Computed values

crystal, case, theory, remark, result
O interstitial in low-density amorphous InGaZnO₄ (5.53 g/cm³), "site with a peroxide configuration at q = 0, O–Ga = 1.87 Å and O–Zn = 1.95 Å on one O, O–Zn = 1.96 and 2.19 Å on the other, EF at the CBM, referenced to ½O₂", DFT-r2SCAN, "a learned potential made the glass; not checked against measurements, and a related check on crystals missed; one site in one model", energy required to form the defect in charge state -2 -0.86 eV
CH₃C(ads) on Ru(101̄5), -, r²SCAN+rVV10//rev-vdW-DF2, the same calculation in rev-vdW-DF2 missed its lab check, energy of formation from CH₄(g) and H₂(g) 1.02 eV
"SiH₃* on Cl-precovered Rh(111), 6.0 Cl nm⁻²", surface cell area 1.01 nm², r²SCAN+rVV10//rev-vdW-DF2, the same calculation in rev-vdW-DF2 missed its lab check on clean surfaces; a bond is so stretched that an adsorbate may be little more than its pieces; an adsorbed state may be short-lived; the slab's lower magnetic state isn't used, energy of formation from SiH₄(g) and H₂(g) -2.06 eV
Cl dopant at the O site of amorphous In-Zn-O with cation ratio In:Zn = 1:5, "O site originally coordinated by three Zn (1.96, 1.98, 2.00 Å) and one In (2.23 Å), EF at the CBM, referenced to ½Cl₂ and ½O₂", DFT-HSE06, a learned potential made the glass; not checked against measurements; one site in one model; includes a lasting rearrangement of the glass, energy required to form the defect in charge state -1 4.64 eV
CCHO(ads) on Mo(321), -, r²SCAN+rVV10//rev-vdW-DF2, the same calculation in rev-vdW-DF2 missed its lab check, "ΔEf (vs. CH₄(g), H₂O(g), H₂(g)) 0.90 eV"
adsorbed Ta(CH₃O)₄N on ε-TaN(101̄1) (N termination), -, rev-vdW-DF2, this method missed its lab check, "formation energy E_f with respect to solid tantalum and gaseous CH₄, H₂O, NH₃ and H₂ -3.34 eV"
cyclo[CCH2CH2CHCHCH2CH2CH] adsorbed on Ir(111) precovered with 3.9 O per nm², surface cell area 1.03 nm², r²SCAN+rVV10//rev-vdW-DF2, the same calculation in rev-vdW-DF2 missed its lab check on clean surfaces, "energy of formation from CH₄(g) and H₂(g) 7.07 eV; E_ads − E_ads(clean surface), positive if weaker 0.25 eV"
SiCl2N(C(CH3)(NCH3))(CH3) adsorbed on Ru/Si-terminated CsCl-type RuSi(110), -, RPBE//rev-vdW-DF2, the same calculation in rev-vdW-DF2 missed its lab check, "E_f vs. CH₄(g), NH₃(g), SiH₄(g), HCl(g) and H₂(g) 3.24 eV"